Computed values

[PBEsol] CaPtGa2, (010) film, about 10 Å thick, with Eu for the outermost Ca: near-EF spin polarization = 37.76 %, largest single-site spin moment (m_max) = 6.809 Bohr magnetons
[AM05] ruthenium silicide Ru5Si3 (Pbam, No. 55), Fe_Ru (next to 7 Ru and 6 Si), 1 of 20 replaced: near-EF spin polarization = -7.74 %, total spin moment ms of the cell = 2.905 Bohr magnetons, largest single-site spin moment (m_max) = 2.301 Bohr magnetons
[LDA] dihafnium sulfide (P6_3/mmc, No. 194), vanadium-for-hafnium substitution, 1 of 16 replaced: near-EF spin polarization = 13.10 %
[BEEF-vdW] intermetallic HoIn3 (Pm-3m, No. 221), (111) surface plane, film 5.3 angstroms in thickness: near-EF spin polarization = -69.40 %, largest single-site spin moment (m_max) = 3.278 Bohr magnetons
[r²SCAN] L10 FeNi, (110) surface plane, film 10.5 angstroms in thickness (remark: doubtful): near-EF spin polarization = -67.83 %
[PBEsol] intermetallic NpCo2 (Fd-3m, No. 227), Au_Co, 1 of 16 replaced (remark: doubtful): near-EF spin polarization = 51.66 %, total spin moment ms of the cell = 17.33 Bohr magnetons
[PBEsol] intermetallic CoAl5 (P-3m1, No. 164), (11-20) surface plane, film 8.4 angstroms in thickness: near-EF spin polarization = -26.43 %, largest single-site spin moment (m_max) = 0.911 Bohr magnetons
[r²SCAN] Zr2Co12P7 (P-6), B substituting for P (site 1 of 3), 1 in 14 (remark: doubtful: the average over energy may be far from the value at the Fermi level itself, and can even change the other way): near-EF spin polarization = 13.20 %
[r²SCAN+rVV10] barium titanium tantalum oxide Ba2TiTaO6 (Fm-3m, No. 225), Mo_Ta, 1 of 4 replaced (remark: doubtful): near-EF spin polarization = 9.26 %, total spin moment ms of the cell = 4.24 Bohr magnetons
[HSE06] IrCo, (010) film, about 8 Å thick ({0001} on the underlying hexagonal axes), with Ru for the outermost Co: near-EF spin polarization = 19.92 %
[HSE06] iron palladium antimonide Fe2Pd8Sb (C2/m, No. 12), (100) surface plane, film 6.7 angstroms in thickness (remark: doubtful): near-EF spin polarization = -15.92 %
[r²SCAN] GdNiAl4Ge2 (R-3m) (remark: doubtful): near-EF spin polarization = 5.25 %
[PBEsol] MgCu2-type Fe2Yb, neutral v_Fe, cell size N_atoms = 24: near-EF spin polarization = -34.85 %, largest single-site spin moment (m_max) = 1.732 Bohr magnetons
[r²SCAN] sodium chromium fluoride NaCrF6 (Fm-3m, No. 225): near-EF spin polarization = 100 %, largest single-site spin moment (m_max) = 0.983 Bohr magnetons
[r²SCAN] L12 Co3Cr (Pm-3m, No. 221) (remark: doubtful: the cells may be in different spin or electronic states, so their differences needn't come from the stated change): near-EF spin polarization = 3.72 %, Hill-averaged shear modulus GH = 74.78 GPa, Young's modulus E in the Hill approximation = 172.7 GPa, elastic stiffness constant C11 = 116.7 GPa, elastic stiffness constant C12 = 66.73 GPa, elastic stiffness constant C44 = 149.4 GPa
[PBEsol] cesium potassium vanadium chloride Cs2KVCl6 (Fm-3m, No. 225), Mn_V, 1 of 4 replaced: near-EF spin polarization = 100 %, total spin moment ms of the cell = 10 Bohr magnetons, largest single-site spin moment (m_max) = 3.996 Bohr magnetons